At the r2SCAN-D4//ωB97X-D3(BJ) level, the vapor-phase ligand metathesis of InCl$_3$ with BBr$_3$ giving InBrCl$_2$ and BBr$_2$Cl (remark: not checked against measurements) shows a TS enthalpy at 298 K relative to separated reactants (singlet pathway, step 1 of 2) of -21.6 kJ/mol.
According to ωB97M-V//ωB97X-D3(BJ), the gas-phase Cl/N(CH$_3$)$_2$ exchange between MoCl$_5$ and Al(N(CH$_3$)$_2$)3 yielding Mo(N(CH$_3$)$_2$)Cl$_4$ and Al(N(CH$_3$)$_2$)2Cl (remark: not checked against measurements) has a H(TS) − H(separated reactants) at 298 K, doublet path, step 2 of 2 of -120.2 kJ/mol.